* C6H4BBrO2 (C2/c): LDA calculated smallest direct gap 3.714 eV